DFT results

We ran GGA-PBE on rhombohedral thallium bismuth telluride (TlBiTe2) (R-3m, No. 166) and found that its mean atomic volume is 36.3 A^3/atom.